At the HSE06 level, a Ca dopant on an Al site complexed with a Be dopant on an Al site (CaAl–BeAl) in wurtzite aluminum nitride (remark: the host may rearrange around Be_Al–Ca_Al(+2)) shows a binding energy (positive if they attract) (Fermi level at the valence band's top) of 1.01 eV. According to r²SCAN, Sc$_{2}$MgO [R$\bar{3}$m] has an energy of formation of -1.58 eV/atom. According to r²SCAN, Nd$_{2}$Zn$_{5}$Sn(001) [Cmcm] (top layer half a layer of NdZnSn, then Zn) has a tensile surface stress averaged over directions of 0.2 N/m. At the HSE06 level, PdGeF$_{6}$(01$\bar{1}$2) [R$\bar{3}$] (top layer F, then 2 F, from the bulk band edges) shows an electron affinity of 5.81 eV. At the r²SCAN level, BaTa$_{6}$O$_{16}$ [Amm2] shows a nearest neighbours (Ta–O) of 1.88 Å and a nearest neighbours (Ba–O) of 2.68 Å. At the r²SCAN level, a single manganese impurity atom in Zr$_{3}$Ti$_{2}$Ga$_{3}$ [P6$_{3}$/mcm] (remark: it replaces Ga; with a chemical potential of -1.44 eV for the replaced atom) shows a heat of solution from its element of 0.13 eV. At the r²SCAN level, the (001) surface of AgZn2GaSe4 [Pm] (ending in ZnSe over ZnSe and GaSe) shows a work function of 3.94 eV. At the HSE06 level, an O dopant on an As site (OAs) in monoclinic zinc diarsenide (reduced coordinates (0.07, 0.74, 0.89), position 4e) shows a transition level above valence band (+1/0) of 0.21 eV, a transition level below conduction band (+1/0) of 0.70 eV, a transition level above valence band (0/-1) of 0.40 eV and a transition level below conduction band (0/-1) of 0.51 eV. According to HSE06, a Si dopant on a Ga site (SiGa) in Ag$_{2}$GaBSe$_{4}$ [I$\bar{4}$] has a transition level above valence band (+1/-1) of 1.73 eV and a transition level below conduction band (+1/-1) of 0.21 eV. According to r2SCAN with HSE06 band edges, a Ga dopant on a Ti site (GaTi) in LiTiF$_{5}$ [C2/c] (defect formation energy minimized over growth conditions) (remark: further charges may be stable) has a formation energy with Fermi level at valence band top (charge +1) of 1.22 eV, a formation energy with Fermi level at valence band top (charge 0) of 0.74 eV and a formation energy with Fermi level at valence band top (charge -1) of 3.99 eV. At the r2SCAN+rVV10 level, C$_{6}$H$_{18}$N$_{2}$O$_{6}$S$_{2}$Zn(110) [C2/c] (top layer H, then C, O (out of HO), H (out of HO), Zn and S) shows a tensile surface stress averaged over directions of -0.1 N/m. According to HSE06, a Br dopant on a Se site (BrSe) in YSc$_{3}$Se$_{6}$ [P2$_{1}$/m] (reduced coordinates (0.45, 0.25, 0.11), position 2e) has a transition level above valence band (+1/0) of 1.14 eV and a transition level below conduction band (+1/0) of 0.03 eV. According to r2SCAN+U, Bi$_{2}$InCrO$_{6}$(10$\bar{1}$) [P2$_{1}$/c] (top layer 2 O, then O, Bi$_{2}$InCr, O, 2 O and O) has a surface energy of 1.01 J/m2. According to r²SCAN, LaAu$_{2}$Si$_{2}$(101) [I4/mmm] (top layer half a layer of La, then Au) has a work function of 2.96 eV. At the r2SCAN with HSE06 band edges level, a F dopant on an O site (FO) in K$_{2}$TiO$_{3}$ (potassium metatitanate) [Cmcm] (reduced coordinates (0.37, 0, 0), position 8e) shows a transition level above valence band (+1/0) of 4.26 eV and a transition level below conduction band (+1/0) of 0.93 eV. According to r2SCAN+rVV10, Ba$_{3}$Bi$_{2}$Se$_{6}$(001) [C2/m] (top layer Se, then Ba, from the bulk band edges) has an ionization energy of 5.00 eV. According to r²SCAN, AgGaGeO$_{4}$(100) [I$\bar{4}$] (top layer O, then O and AgGaGe) has a surface energy of 1.01 J/m2. At the r2SCAN with HSE06 band edges level, a K dopant on a Ba site (KBa) in Ba$_{2}$Si$_{5}$N$_{8}$ [Pmn2$_{1}$] (Wyckoff 2a (0, 0.14, 0.37), at the chemical potential limit that most favors the defect) (remark: further charges may be stable) shows a formation energy with Fermi level at valence band top (charge 0) of 1.21 eV and a formation energy with Fermi level at valence band top (charge -1) of 2.09 eV. At the r²SCAN level, CaF2-type PtGa$_{2}$(100) (top layer half a layer of Ga, then Pt) shows a work function of 4.12 eV. At the r2SCAN with HSE06 band edges level, Sc on Hf's site in Na5Hf2F13 [C2/m] (remark: further charges may be stable) shows a transition level above valence band (0/-1) of 3.47 eV and a transition level below conduction band (0/-1) of 5.55 eV. According to r2SCAN+rVV10 with HSE06 band edges, a Si dopant on an Al site (SiAl) in Mg$_{2}$Al$_{2}$S$_{5}$ [P$\bar{3}$m1] has a zero phonon line (hole capture at charge -1) of 1.62 eV, a relaxation energy (hole capture at charge -1) of 0.99 eV, a mean phonon energy (hole capture at charge -1) of 37 meV, a lower bound on the Huang Rhys factor (hole capture at charge -1) of 27.0, a classical barrier to nonradiative capture (hole capture at charge -1) of 0.10 eV and an emission peak if radiative (hole capture at charge -1) of 0.63 eV. At the HSE06 level, the (100) surface of CoAs2 [P21/c] (ending in As over Co, from the bulk band edges) shows an ionization energy of 5.02 eV. At the r2SCAN with HSE06 band edges level, a Mg dopant on a Dy site (MgDy) in scheelite-type dysprosium niobate (remark: 4f levels left out) shows a transition level above valence band (+2/+1) of 0.86 eV, a transition level below conduction band (+2/+1) of 4.59 eV, a transition level above valence band (+1/-1) of 1.09 eV and a transition level below conduction band (+1/-1) of 4.37 eV. According to r²SCAN, a self-trapped hole (STH) in Ag$_{2}$ZnGeSe$_{4}$ [I$\bar{4}$] (remark: no self-trapped carrier was found) has a trapping energy of 0.00 eV. At the r²SCAN level, ordered SrIn$_{0.5}$Ga$_{3.5}$(112) [P$\bar{4}$m2] (top layer 2 Ga, then Sr$_{2}$InGa$_{3}$) shows an outer atoms move out from slab middle (Ga) of -0.12 Å. At the r²SCAN level, the (110) surface of TaNbB [Cmcm] (ending in Nb over Ta) shows a tensile surface stress averaged over directions of 1.9 N/m. At the r2SCAN with HSE06 band edges level, a vacant S site (VS) in BaAl$_{4}$S$_{7}$ [Pmn2$_{1}$] (site at 0 0.86 0.52, multiplicity 2, Wyckoff letter a) (remark: further charges may be stable) shows an emission width at 300 K (electron capture at charge +2) of 0.63 eV. At the HSE06 level, a F dopant on an O site (FO) in LiZn(CO$_{3}$)(OH) [Pmn2$_{1}$] (site at 0 0.53 0.94, multiplicity 2, Wyckoff letter a) shows a transition level above valence band (+1/-1) of 4.01 eV and a transition level below conduction band (+1/-1) of 1.92 eV. According to HSE06, Al vacancy in GaAl7O12 [R-3] (site 18f at 0.0 0.5 0.15) has a transition level above valence band (-1/-2) of 1.90 eV, a transition level below conduction band (-1/-2) of 5.55 eV, a transition level above valence band (-2/-3) of 2.40 eV and a transition level below conduction band (-2/-3) of 5.05 eV. At the r2SCAN with HSE06 band edges level, a Mg dopant on a Ga site (MgGa) in delafossite copper gallium oxide (defect formation energy minimized over growth conditions) (remark: further charges may be stable) shows a formation energy with Fermi level at valence band top (charge -1) of 1.13 eV. According to r2SCAN+rVV10, the (101) surface of SrSc2Se4 [Pnma] (ending in Se over ScSe, Se and Se, from the bulk band edges) has an ionization energy of 6.06 eV. At the HSE06 level, a Li dopant on a Ga site complexed with a Be dopant on a Ga site (LiGa–BeGa) in monoclinic gallium oxide (remark: shallow levels aren't counted) shows a lowest stable charge of -3 e.